Computed values

formula, symmetry, case, theory, result
SnNa2GeO5, "P4/nmm, no. 129", -, DFT (r2SCAN), m*_DOS (electrons) 0.34 m_e; conduction-band effective DOS at 300 K 4.9e+18 cm^-3; CB1–CB2 separation 1.60 eV; hole effective mass m_p* 19 m_e; DOS effective mass m*_DOS (holes) 37 m_e; 300 K effective density of valence-band states N_V 5.7e+21 cm^-3
Cs2HfBi2, Ibam, -, r2SCAN+SOC, spin-orbit-induced spin splitting in the valence band 0.00 meV; linear spin-splitting coefficient for holes 0.00 eV Å; magnitude of the conduction-band spin splitting 0.00 meV; conduction band spin splitting parameter α_c 0.00 eV Å
Sr2IrCu3Ga4, P-4m2, -, DFT (r2SCAN), EFG tensor eigenvalue V_zz for Sr -0.68 ×10²¹ V/m²; Sr-site field-gradient asymmetry parameter 0.87; Sr quadrupolar coupling magnitude 5.04 MHz; highest-frequency Sr NQR line 0.786 MHz
MgPd2In, Cmcm, -, DFT (r2SCAN), "4d orbital population per Pd atom (occupied states) 9.5; palladium 4d band centre (filled states only, Fermi level at zero) -3.23 eV; 5s orbital population per In atom (occupied states) 1.2; indium 5s band centre (filled states only, Fermi level at zero) -6.48 eV; 5p orbital population per In atom (occupied states) 2.4; indium 5p band centre (filled states only, Fermi level at zero) -3.38 eV"
Al2PtNiCo2Mn2, "P-4m2, no. 115", -, DFT (r2SCAN), L* (CIELAB colour) 75; CIELAB red-green coordinate a* -4; CIELAB yellow-blue coordinate b* 4; metric chroma C*_ab 6
Sr4PtN, C2/c, -, DFT (r2SCAN), density of states at the Fermi level 0.48 per eV per atom
Hg2Mg2OF6, "Fd-3m, no. 227", -, DFT (r2SCAN), formation energy per atom -2.65 eV atom⁻¹
Sn3Au2Pt, "R-3c, no. 167", 119Sn Mössbauer parameters, DFT (r2SCAN), isomer shift at Sn nuclei (CaSnO3 or SnO2 standard) 2.09 mm/s; quadrupole splitting (QS) at the Sn site 0.56 mm/s; EFG tensor eigenvalue V_zz for Sn -6.71 ×10²¹ V/m²; Sn-site field-gradient asymmetry parameter 0.10